We ran HISS on missing O atom with F added, near the boundary of amorphous ZrO2 on amorphous Al2O3 (within non-crystalline Al2O3, 0.9 Å from interface no. 1) (remark: one site in one model; shallow levels aren't counted) and found that its preferred charge state for a Fermi level at the valence band top of amorphous ZrO2 is 1 e and its stable charge state with the Fermi level at the conduction band minimum of a-ZrO2 is 0.00 e.